| Crystal | Case | Theory | Remark | Initial Bader charge of the Si recoil atom [e] | avg. Bader charge (bonded Si neighbors, pre-kick) [e] |
|---|---|---|---|---|---|
| Si(100)-(2×1), with one H on each dimer atom, then modified (H replaced by Cl: 3.4 per nm²) | recoil ejection of SiCl from the surface, kick along the outward normal to the group SiCl as a whole, which has 3 Si-Si bonds to the surface and whose Si lies 1.96 Å below the highest atom, 1.18 nm² cell at 0 K | DFT (r2SCAN) | Bader's method divides the host's own bonds unreliably | 0.63 | 0.25 |